At the rev-vdW-DF2 level, Pt5S7Se3 (space group P3m1) (P3m1 order with 30% unlike pairs) shows a formation energy of -0.44 eV per atom. At the DFT-PBEsol level, Hg2MgZnS4 (space group P3m1) (P3m1 order with 30% unlike pairs) shows a formation energy of -0.61 eV per atom. At the DFT-PBE level, IrPtNi2Si4 (space group Pm) shows a formation energy of -0.60 eV per atom. At the DFT-PBEsol level, TaWCSi (space group R3m) (remark: doubtful: it includes the strain energy of another functional's geometry) shows a formation energy of -0.18 eV per atom. According to DFT (LDA), ordered Sn₀.₅Si₀.₂₅Ge₀.₂₅O₂ (space group Pm) (remark: doubtful: it includes the strain energy of another functional's geometry) has a formation energy of -2.23 eV per atom. According to DFT-r2SCAN, PdWTe4 (space group P-3m1) (remark: doubtful: it includes the strain energy of another functional's geometry) has a formation energy of -0.02 eV per atom. According to SevenNet-l3i5 (machine-learned potential), Ni₂SrAs₂ (space group P4/nmm) has a formation energy of -0.67 eV per atom. According to DFT (LDA), WTaS₂Se₂ (space group P3m1) (remark: doubtful: it includes the strain energy of another functional's geometry) has a formation energy of -0.94 eV per atom. At the PBEsol+D3(BJ) level, Bi₂Cs (space group Fd3̄m) (remark: doubtful: it includes the strain energy of another functional's geometry) shows a formation energy of -0.37 eV per atom. According to r2SCAN+SOC, an isolated sheet of In₃SbTe₆ (remark: doubtful: it includes the strain energy of another functional's geometry) has a formation energy of -0.30 eV per atom. According to DFT-PBE, BiMn₂Cl (space group P6̄m2) has a formation energy of 0.13 eV per atom. At the revPBE level, GaAl₂P₃ (space group Cm) (remark: doubtful: it includes the strain energy of another functional's geometry) shows a formation energy of -0.56 eV per atom.